Computed values

At the HSE level, Al on Mg's site next to a vacancy of Mg in MgO [Fm-3m] (charge +1, spin 1, about C2v symmetry) shows a net spin on all the Al atoms of 0.00 electrons, a net spin on all the Mg atoms of -0.03 electrons and a net spin on all the O atoms of 2.03 electrons. According to PBEsol on HSE06 geometries, Na on Al's site in alpha-Al2O3 [R-3c] (charge +1, spin 3/2, about C3 symmetry) (remark: the ground state is unsure) has a net spin on all the Al atoms of -0.01 electrons, a net spin on all the Na atoms of 0.03 electrons and a net spin on all the O atoms of 2.98 electrons. According to HSE, C on N's site next to Li on Al's site in wurtzite AlN [P63mc] (charge -2, spin 1/2, about C3v symmetry) has a net spin on all the Al atoms of 0.07 electrons, a net spin on all the C atoms of 0.69 electrons, a net spin on all the Li atoms of 0.08 electrons and a net spin on all the N atoms of 0.16 electrons. According to DD-PBE0 on HSE06 geometries, a defect pair of an aluminum atom occupying a silicon lattice site and the fluorine interstitial in 4H-silicon carbide (4H polytype, q = -1, S = 1/2, hexagonal Si site, near-C1 symmetry) (remark: this charge is never the stable one) has a net spin on all the Al atoms of 0.05 electrons, a net spin on all the C atoms of 0.84 electrons, a net spin on all the F atoms of 0.07 electrons and a net spin on all the Si atoms of 0.05 electrons. According to PBEsol on HSE06 geometries, a defect pair of an aluminum atom occupying a silicon lattice site and a fluorine atom occupying an oxygen lattice site in sinoite (disilicon dinitride oxide) (-1 charge state, S = 1/2, symmetry close to C1) (remark: this charge is never the stable one) has a net spin on all the Al atoms of 0.12 electrons, a net spin on all the F atoms of 0.15 electrons, a net spin on all the N atoms of 0.23 electrons, a net spin on all the O atoms of 0.04 electrons and a net spin on all the Si atoms of 0.46 electrons. According to PBEsol on HSE06 geometries, Al on Hf's site next to W on Hf's site in HfZrO4 [Pc] (polar orthorhombic phase, Hf and Zr in alternate (001) planes, charge -2, spin 3/2, about C1 symmetry) has a net spin on all the Al atoms of 0.00 electrons, a net spin on all the Hf atoms of 0.06 electrons, a net spin on all the O atoms of 0.71 electrons, a net spin on all the W atoms of 2.00 electrons and a net spin on all the Zr atoms of 0.23 electrons. According to HSE, Al on Ge's site next to N on O's site in α-quartz GeO2 [P3121] (charge 0, spin 1, about C1 symmetry) has a net spin on all the Al atoms of 0.00 electrons, a net spin on all the Ge atoms of 0.00 electrons, a net spin on all the N atoms of 1.84 electrons and a net spin on all the O atoms of 0.16 electrons. According to HSE, Al on Hf's site next to W on Hf's site in monoclinic HfO2 [P21/c] (charge -1, spin 1, about C1 symmetry) has a net spin on all the Al atoms of 0.01 electrons, a net spin on all the Hf atoms of 0.05 electrons, a net spin on all the O atoms of 0.42 electrons and a net spin on all the W atoms of 1.52 electrons. At the r²SCAN on HSE06 geometries level, a defect pair of an aluminum atom occupying an yttrium lattice site and a calcium atom occupying an yttrium lattice site in C-type yttria (net charge 0, electron spin 1/2, host Y sites with 6 bonds to O averaging 2.28 Å and 6 averaging 2.28 Å, symmetry close to C1) (remark: a lower, rearranged state exists) shows a net spin on all the Al atoms of -0.01 electrons, a net spin on all the Ca atoms of 0.00 electrons, a net spin on all the O atoms of 1.03 electrons and a net spin on all the Y atoms of -0.02 electrons.